Calculated properties

Compound; Symmetry; Theory; Result
Co3CuBeSi3; R3; DFT-r2SCAN; "shear modulus of elasticity 112 GPa; tensile modulus 286 GPa"
monoclinic Mg3MnScN4; No. 10; DFT-r2SCAN; ΔE_f -1.1 eV/atom
FrK2As; Fm-3m; DFT-HSE06; calculated smallest valence-to-conduction band separation at the same k-point 1.14 eV
orthorhombic Th2Mn2In; No. 65; DFT-r2SCAN; "calculated density 9.38 g/cm^3; E_compound − E_competing phases 47 meV atom⁻¹; cohesive energy 4.29 eV/atom; DOS(E_F) 0.91 per eV per atom"
Mn2CoRu5; Pmm2; DFT-r2SCAN; "magnetisation with non-collinear order allowed 0.09 T; energy gain of the most stable spin configuration, collinear or otherwise, over ferromagnetic alignment 250 meV per magnetic atom"
monoclinic MoSiO4; No. 12; DFT-HSE06; ΔE_f -2.3 eV/atom
tetragonal CrNb12O9; No. 107; r2SCANh; calculated band gap 0.0 eV
monoclinic Sc2Ti3IrO12; No. 13; r2SCAN+U; "shear modulus of elasticity 85 GPa; tensile modulus 225 GPa"